Computed values

| crystal | symmetry | functional | mean electron effective mass [m_e] |
|---|---|---|---|
| Mg3Ga2O6 | R3m, no. 160 | AK13 | 0.42 |